| formula | symmetry | case | theory | result |
|---|---|---|---|---|
| Ti3VPdSi3 | Pm | neutral V-on-Pd antisite, 32-atom cell | DFT-LDA | DOS near EF (about ±0.4 eV) 0.817 states/eV per atom |
| SrTiF5 | C2/c | - | LMBJ | highest spin moment of any atom 0.918 μ_B |